DFT results

Within r²SCAN, a vacancy–Ca defect pair (VAl–CaAl) in AlN (remark: Ca_Al–v_Al(+2) can rearrange into a lower defect; the host may rearrange around Ca_Al–v_Al(+2); Ca_Al–v_Al can rearrange into a lower defect; v_Al can rearrange into a lower defect) is found to have a pair binding energy (energy released on pairing) for Ca<sub>Al</sub>[+] + V<sub>Al</sub>[+] ⇌ (Ca<sub>Al</sub>-V<sub>Al</sub>)[2+] of 1.48 eV.
Within r²SCAN, a H–Ga defect pair (H<sub>i</sub>–Ga<sub>Ge</sub>) in rutile GeO<sub>2</sub> (P4<sub>2</sub>/mnm, No. 136) is found to have a pair binding energy (energy released on pairing) for Ga<sub>Ge</sub>[−] + H<sub>i</sub>[+] ⇌ (Ga<sub>Ge</sub>-H<sub>i</sub>)[0] of 0.60 eV.
Within HSE, Cl on S's site next to a vacancy of S in 2H-WS2 (P63/mmc) is found to have a pair binding energy (energy released on pairing) for E<sub>F</sub> at the VBM of 0.05 eV, a pair binding energy (energy released on pairing) for E<sub>F</sub> at midgap of 0.32 eV, a pair binding energy (energy released on pairing) for E<sub>F</sub> at the CBM of 0.56 eV and a pair binding energy (energy released on pairing) for neutral defects of 0.68 eV.
A Lu–In defect pair (LuHf–InHf) in m-HfO<sub>2</sub> was studied in HSE (remark: the host may rearrange around In_Hf–Lu_Hf(0); the host may rearrange around In_Hf(+1)), where its pair binding energy (energy released on pairing) for Fermi level at the host's own trapped hole's level equals 0.94 eV.
Within HSE, C on Si's site next to a vacancy of Si in α-quartz SiO2 (P3221) (remark: C_Si–v_Si(-2) has rearranged away from the named sites; the host may rearrange around C_Si–v_Si(-2); C_Si–v_Si(-2) may not be converged; C_Si–v_Si can rearrange into a lower defect; the host may rearrange around v_Si(-2)) is found to have a pair binding energy (energy released on pairing) for C<sub>Si</sub>[0] + V<sub>Si</sub>[2−] ⇌ (C<sub>Si</sub>-V<sub>Si</sub>)[2−] of 1.24 eV.
Within HSE, a Sn–Ge defect pair (SnGa–GeGa) in β-Ga<sub>2</sub>O<sub>3</sub> (C2/m, No. 12) is found to have a pair binding energy (energy released on pairing) for Fermi level at the host's own trapped hole's level of -0.37 eV, a pair binding energy (energy released on pairing) for E<sub>F</sub> at midgap of -0.36 eV, a pair binding energy (energy released on pairing) for E<sub>F</sub> at the CBM of -0.37 eV and a pair binding energy (energy released on pairing) for neutral defects of -0.37 eV.
Within HSE, Sc on Si's site next to a vacancy of Si in 4H-SiC (P63mc) (remark: Sc_Si–v_Si(-4) may not be converged; Sc_Si–v_Si can rearrange into a lower defect; v_Si can rearrange into a lower defect) is found to have a pair binding energy (energy released on pairing) for Sc<sub>Si</sub>[−] + V<sub>Si</sub>[3−] ⇌ (Sc<sub>Si</sub>-V<sub>Si</sub>)[4−] of -0.90 eV.
Within HSE, a F–Sr defect pair (F<sub>i</sub>–Sr<sub>Zr</sub>) in monoclinic ZrO<sub>2</sub> (remark: Sr_Zr–F_i(0) can rearrange into a lower defect; the host may rearrange around Sr_Zr–F_i(0); Sr_Zr–F_i can rearrange into a lower defect; the host may rearrange around Sr_Zr(+2); F_i(+1) can rearrange into a lower defect; F_i can rearrange into a lower defect) is found to have a pair binding energy (energy released on pairing) for Fermi level at the host's own trapped hole's level of 0.97 eV.
Within HSE, a Ni–C defect pair (Ni<sub>i</sub>–C<sub>Si</sub>) in Si is found to have a pair binding energy (energy released on pairing) for E<sub>F</sub> at the VBM of 0.12 eV, a pair binding energy (energy released on pairing) for E<sub>F</sub> at midgap of 0.12 eV, a pair binding energy (energy released on pairing) for E<sub>F</sub> at the CBM of 0.12 eV and a pair binding energy (energy released on pairing) for neutral defects of 0.12 eV.
W on In's site next to a vacancy of Ga in InGaZnO4 (P2/m) (an ordered alloy) was studied in HSE (remark: W_In–v_Ga can rearrange into a lower defect; W_In(+3) may not be converged; v_Ga(-2) can rearrange into a lower defect; v_Ga can rearrange into a lower defect), where its pair binding energy (energy released on pairing) for W<sub>In</sub>[3+] + V<sub>Ga</sub>[2−] ⇌ (W<sub>In</sub>-V<sub>Ga</sub>)[+] equals 2.41 eV.
Within HSE, a vacancy–B defect pair (VGe–BGe) in zinc-blende SiGe (F-43m, No. 216) (ordered alloy) (remark: B_Ge–v_Ge(-1) can rearrange into a lower defect; v_Ge(-1) can rearrange into a lower defect) is found to have a pair binding energy (energy released on pairing) for E<sub>F</sub> at midgap of 0.01 eV.
Within HSE, Si on In's site next to Sn on In's site in zinc-blende InP (F-43m) is found to have a pair binding energy (energy released on pairing) for Si<sub>In</sub>[+] + Sn<sub>In</sub>[+] ⇌ (Si<sub>In</sub>-Sn<sub>In</sub>)[2+] of -0.31 eV.
Within HSE, a W–La defect pair (WHf–LaHf) in monoclinic HfZrO<sub>4</sub> (Pc, No. 7) (ordered alloy) (remark: some electrons of La_Hf–W_Hf(-4) may be the host's own; some electrons of W_Hf(-3) may be the host's own) is found to have a pair binding energy (energy released on pairing) for La<sub>Hf</sub>[−] + W<sub>Hf</sub>[3−] ⇌ (La<sub>Hf</sub>-W<sub>Hf</sub>)[4−] of -0.01 eV.
Within r²SCAN, Be on Ga's site next to Fe on Ga's site in wurtzite GaN (P63mc) is found to have a pair binding energy (energy released on pairing) for Be<sub>Ga</sub>[0] + Fe<sub>Ga</sub>[0] ⇌ (Be<sub>Ga</sub>-Fe<sub>Ga</sub>)[0] of 0.58 eV, a pair binding energy (energy released on pairing) for Be<sub>Ga</sub>[−] + Fe<sub>Ga</sub>[0] ⇌ (Be<sub>Ga</sub>-Fe<sub>Ga</sub>)[−] of 0.01 eV and a pair binding energy (energy released on pairing) for Be<sub>Ga</sub>[−] + Fe<sub>Ga</sub>[−] ⇌ (Be<sub>Ga</sub>-Fe<sub>Ga</sub>)[2−] of -0.40 eV.
Cu on Ga's site next to N on As's site in zinc-blende GaAs (F-43m) was studied in HSE, where its pair binding energy (energy released on pairing) for Cu<sub>Ga</sub>[0] + N<sub>As</sub>[0] ⇌ (Cu<sub>Ga</sub>-N<sub>As</sub>)[0] equals 0.17 eV, its pair binding energy (energy released on pairing) for Cu<sub>Ga</sub>[−] + N<sub>As</sub>[0] ⇌ (Cu<sub>Ga</sub>-N<sub>As</sub>)[−] equals 0.24 eV and its pair binding energy (energy released on pairing) for Cu<sub>Ga</sub>[2−] + N<sub>As</sub>[0] ⇌ (Cu<sub>Ga</sub>-N<sub>As</sub>)[2−] equals 0.27 eV.
Within HSE, Zr on La's site next to a vacancy of La in hexagonal La2O3 (P-3m1) is found to have a pair binding energy (energy released on pairing) for E<sub>F</sub> at midgap of 0.69 eV.
Within PBE0, a Ti–B defect pair (TiHf–BSi) in zircon-type HfSiO<sub>4</sub> (remark: the host may rearrange around B_Si–Ti_Hf(+2)) is found to have a pair binding energy (energy released on pairing) for B<sub>Si</sub>[+] + Ti<sub>Hf</sub>[+] ⇌ (B<sub>Si</sub>-Ti<sub>Hf</sub>)[2+] of 0.38 eV.
A Zr–F defect pair (ZrSc–FO) in cubic Sc<sub>2</sub>O<sub>3</sub> was studied in HSE, where its pair binding energy (energy released on pairing) for F<sub>O</sub>[+] + Zr<sub>Sc</sub>[+] ⇌ (F<sub>O</sub>-Zr<sub>Sc</sub>)[2+] equals -0.50 eV, its pair binding energy (energy released on pairing) for F<sub>O</sub>[+] + Zr<sub>Sc</sub>[0] ⇌ (F<sub>O</sub>-Zr<sub>Sc</sub>)[+] equals 0.02 eV, its pair binding energy (energy released on pairing) for F<sub>O</sub>[+] + Zr<sub>Sc</sub>[−] ⇌ (F<sub>O</sub>-Zr<sub>Sc</sub>)[0] equals 0.42 eV, its pair binding energy (energy released on pairing) for F<sub>O</sub>[0] + Zr<sub>Sc</sub>[−] ⇌ (F<sub>O</sub>-Zr<sub>Sc</sub>)[−] equals 0.20 eV and its pair binding energy (energy released on pairing) for F<sub>O</sub>[−] + Zr<sub>Sc</sub>[−] ⇌ (F<sub>O</sub>-Zr<sub>Sc</sub>)[2−] equals 0.05 eV.
Within r²SCAN, a vacancy of O next to a vacancy of O in cubic Y2O3 (Ia-3) is found to have a pair binding energy (energy released on pairing) for V<sub>O</sub>[2+] + V<sub>O</sub>[2+] ⇌ (V<sub>O</sub>-V<sub>O</sub>)[4+] of -0.96 eV, a pair binding energy (energy released on pairing) for V<sub>O</sub>[+] + V<sub>O</sub>[2+] ⇌ (V<sub>O</sub>-V<sub>O</sub>)[3+] of -0.39 eV, a pair binding energy (energy released on pairing) for V<sub>O</sub>[+] + V<sub>O</sub>[+] ⇌ (V<sub>O</sub>-V<sub>O</sub>)[2+] of -0.15 eV, a pair binding energy (energy released on pairing) for V<sub>O</sub>[0] + V<sub>O</sub>[+] ⇌ (V<sub>O</sub>-V<sub>O</sub>)[+] of 0.47 eV, a pair binding energy (energy released on pairing) for V<sub>O</sub>[0] + V<sub>O</sub>[0] ⇌ (V<sub>O</sub>-V<sub>O</sub>)[0] of 0.08 eV and a pair binding energy (energy released on pairing) for V<sub>O</sub>[−] + V<sub>O</sub>[0] ⇌ (V<sub>O</sub>-V<sub>O</sub>)[−] of 0.26 eV.
A H–C defect pair (H<sub>i</sub>–C<sub>N</sub>) in c-BN was studied in HSE, where its pair binding energy (energy released on pairing) for E<sub>F</sub> at the VBM equals 0.99 eV, its pair binding energy (energy released on pairing) for E<sub>F</sub> at midgap equals 2.30 eV, its pair binding energy (energy released on pairing) for E<sub>F</sub> at the CBM equals -0.60 eV and its pair binding energy (energy released on pairing) for neutral defects equals 5.22 eV.
Within HSE, a vacancy–Cl defect pair (VS–ClS) in zinc-blende ZnS is found to have a pair binding energy (energy released on pairing) for Cl<sub>S</sub>[+] + V<sub>S</sub>[2+] ⇌ (Cl<sub>S</sub>-V<sub>S</sub>)[3+] of -0.85 eV and a pair binding energy (energy released on pairing) for Cl<sub>S</sub>[+] + V<sub>S</sub>[0] ⇌ (Cl<sub>S</sub>-V<sub>S</sub>)[+] of 0.20 eV.
Within HSE, Sn on In's site next to a vacancy of In in bixbyite In2O3 (Ia-3) (remark: the host may rearrange around Sn_In–v_In(+2); the host may rearrange around v_In(+1)) is found to have a pair binding energy (energy released on pairing) for Sn<sub>In</sub>[+] + V<sub>In</sub>[+] ⇌ (Sn<sub>In</sub>-V<sub>In</sub>)[2+] of 0.18 eV.
Within r²SCAN, a Cl–Cl defect pair (ClO–ClO) in ZnO is found to have a pair binding energy (energy released on pairing) for Cl<sub>O</sub>[+] + Cl<sub>O</sub>[+] ⇌ (Cl<sub>O</sub>-Cl<sub>O</sub>)[2+] of -0.47 eV.
Within HSE, a vacancy–F defect pair (VO–FO) in anatase TiO<sub>2</sub> is found to have a pair binding energy (energy released on pairing) for Fermi level at the host's own trapped hole's level of -0.12 eV, a pair binding energy (energy released on pairing) for E<sub>F</sub> at midgap of -0.12 eV, a pair binding energy (energy released on pairing) for E<sub>F</sub> at the CBM of -0.12 eV and a pair binding energy (energy released on pairing) for neutral defects of -0.12 eV.